Crystal  Space group  System  Theory  Remark  Result  expt.
NaFeAlH6  P312  -  r2SCAN meta-GGA  -  electron effective mass 1.09 m_e  -
η-Nb$_3$Ni$_2$Si  -  -  DFT (PBE)  -  lattice constant a 11.22 Å  -
triclinic Au$_2$InSb  No. 2  -  TM  doubtful: it includes the strain energy of another functional's geometry  formation energy -0.07 eV/atom  -
trigonal CdZrF$_6$  No. 163  under biaxial strain of -1% in the (0001) plane  DFT (PBEsol)  -  volume 16.1 Å³/atom  -
tetragonal K$_2$Sc$_2$As$_2$O  No. 139  -  r2SCAN+rVV10  -  volume 22.7 Å³/atom  -
monoclinic SnGe$_7$SeTe$_7$  No. 8  -  HSE06 hybrid DFT  -  theoretical smallest direct gap 0.464 eV  -
MoTe2  P-6m2  at 2 GPa  DSH  -  theoretical band gap 1.06 eV  MoTe2 (2H, P63/mmc) at ambient pressure: band gap 1.0 eV (bulk, indirect)
tetragonal Pt$_4$NiCuGa$_2$  No. 123  -  HSEsol  -  volume 13.5 Å³/atom  -
monoclinic CdTiVO$_4$  No. 8  -  MACE-MPA-0 (machine-learned potential)  without LO-TO splitting  highest zone-center phonon 592 cm-1  -
cubic Ba$_2$MnTeO$_6$  No. 225  -  r2SCAN meta-GGA  -  density 6.618 g/cm³; mean distance to the nearest neighbour 2.158 Å; lattice constant a 8.219 Å  a = 8.19 Å (cubic ordered perovskite)
orthorhombic Cu$_2$CdHfSe$_4$  No. 39  -  DFT-LDA  doubtful: it includes the strain energy of another functional's geometry  energy relative to the I-42m order 73.82 meV/atom  -
chalcopyrite ZnSiAs$_2$  No. 122  -  r2SCAN meta-GGA  doubtful  electron effective mass 0.35 m_e  -
rhombohedral In$_2$S$_2$Se  No. 166  -  r2SCAN+D3(BJ)  -  electron effective mass 0.25 m_e  -
trigonal Pt$_2$Al$_3$  No. 164  uniaxial [0001] strain of +2.4%  PET-OMat-S (machine-learned potential)  -  lowest optical phonon at the zone centre (negative if imaginary) 102.3 cm⁻¹  -
cubic CoAg$_7$  No. 225  -  DFT (PBEsol)  not the ground state  spin polarisation near the Fermi level -50.83 %; largest spin moment on one atom 1.708 μB  -
tetragonal Sr$_2$GeO$_4$  No. 139  -  HSE06+BSE  -  refractive index at 589 nm with excitons 1.984  -
monoclinic Sc$_3$GaAl$_2$N$_6$  No. 8  uniaxially strained by +1.6% along [001], zero transverse strain  BLYP  -  hole mass (harmonic mean over directions) 0.637 m_e  -
HfNb2Si2C5  P3m1  -  DFT (PBEsol)  -  density of states within about 0.2 eV of the Fermi level 0.371 states/eV per atom  -
Ca2CoZnO6  C2/m  -  DFT (PBEsol)  -  formation energy -1.77 eV/atom  -
FeAu  P4/mmm  -  HSE06 hybrid DFT  -  magnetic moment 1.62 μB/atom  -
hexagonal Ti$_2$GaN  No. 194  uniaxial [1-100] strain of +1.6%  DFT (PBEsol)  -  volume 12.8 Å³/atom  -
rhombohedral Pb$_2$Hg$_2$S$_3$Te  No. 160  -  vdW-DF  doubtful: it includes the strain energy of another functional's geometry  formation energy -0.35 eV/atom  -
W4AgRhAl6  P-3m1  -  PBEsol+DMFT  -  largest lasting moment of a d shell in the paramagnet 0.032 μB; largest instantaneous moment of a d shell 1.105 μB; mass enhancement of the quasiparticles 1.008  -
cubic Sn$_3$PbTe$_4$  No. 221  under 6 GPa pressure  SCAN  -  volume 29.1 Å³/atom  -